Computed values

Task: estimate the r2SCAN+U result for Fe₃O₂F₄ in #38.
Answer: net moment 0.1 μB per atom

Task: estimate the r2SCAN+rVV10 result for Sb₂AsSe₂ in #12.
Answer: density 5.95 g/cm³, energy above competing phases -4 meV/atom and cohesive energy 3.01 eV/atom

Task: estimate the r2SCAN result for Na₃Bi₃O₈ in #6.
Answer: energy of formation -1.3 eV per atom

Task: estimate the r2SCAN result for Sm₂CoCrO₆ in #14 (remark: 4f moments left out).
Answer: net moment 0.0 μB per atom

Task: estimate the r2SCAN result for lithium metathioborate in #122.
Answer: density 2.30 g/cm³ and cohesive energy 4.34 eV/atom

Task: estimate the PBE result for Sc₃Co in #63.
Answer: density 3.96 g/cm³, energy above competing phases 19 meV/atom, cohesive energy 4.56 eV/atom and states at Fermi level 1.36 per eV per atom

Q: What does r2SCAN give for KPd5As3 in Cmcm?
A: The volume is 19 Å³ per atom.

Task: estimate the r2SCAN+rVV10 result for KNaPbCl₆ in #163 (remark: the crystal is unstable).
Answer: energy to give off Cl2 -0.26 eV per molecule